Calculated properties

formula	symmetry	case	method	remark	result
tetragonal AuInGeO4	I-4	-	DFT (PBEsol)	-	N(E) within ~0.2 eV of EF 0.372 states/eV per atom
rhombohedral NbMo4	R-3m	-	rVV10	-	N(E) within ~0.2 eV of EF 0.495 states/eV per atom
monoclinic vanadium diphosphide (VP2)	C2/m	uniaxial ε_[001] = +1.6%, ε⊥ = 0	PET-MAD-S 1.6 (machine-learned potential)	-	lowest optical-branch frequency at the BZ center (negative for an imaginary mode) 220.3 1/cm
half-Heusler titanium cobalt antimonide	F-43m	ε_[110] = -2%, uniaxial	DFT (r2SCAN)	-	atomic volume 16.6 A^3/atom
trigonal In2Al2PAs3	P3m1	ε_biax = -1.2% in the (10-10) plane	DFT (r2SCAN)	without LO-TO splitting	top zone-centre optical mode 437 1/cm
rhombohedral VTiCN	R3m	7.5 GPa	PET-OMat-S (machine-learned potential)	without LO-TO splitting	top zone-centre optical mode 715 1/cm
rhombohedral In2Ga2NAs3	R3m	-	DFT (PBEsol)	-	formation energy per atom 0.04 eV atom⁻¹
Ga2NAs	R3m	-	DFT (r2SCAN)	without LO-TO splitting	top zone-centre optical mode 568 1/cm
CsPSSe2	Immm	-1.6% uniaxial strain along [100]	hybrid DFT (HSE06)	-	lowest optical-branch frequency at the BZ center (negative for an imaginary mode) 28.92 1/cm
tetragonal B3N2P	I-4m2	12 GPa	GFN1-xTB (tight binding)	-	atomic volume 7.5 A^3/atom
orthorhombic Ge7C	Amm2	ε_biax = +0.8% in the (001) plane	PET-MAD-S 1.6 (machine-learned potential)	-	ΔE vs. the undeformed cell 1.042 meV/atom; direction-averaged in-plane stress σip (positive for tension) 1.041 GPa
tetragonal PbCdSe2	P-4m2	-	rVV10+SOC	-	calculated bandgap 0.52 eV
monoclinic Cd2SnTe2Se2	P2	6 GPa	DFT (r2SCAN)	-	atomic volume 28.3 A^3/atom
CaCdF2Cl2	P2/m	-	SevenNet-0+D3(BJ) (machine-learned potential)	-	atomic volume 20.0 A^3/atom
tetragonal dibarium germanate (Ba2GeO4)	I4/mmm	ε_[001] = +2%, uniaxial	HISS	-	atomic volume 14.7 A^3/atom
orthorhombic Ti2Rh4SiGe	Cmmm	-	PET-OMat-S (machine-learned potential)	-	atomic volume 14.1 A^3/atom